Calculated properties

1. Al2 Ba3 Nb2 O12 Sr1 in I4mm: rSCAN (remark: doubtful: it includes the strain energy of another functional's geometry) formation enthalpy -3.2 eV atom⁻¹
2. Al1 B4 Sb5 in Imm2: PET-OMAD-S (machine-learned potential) formation enthalpy 0.3 eV atom⁻¹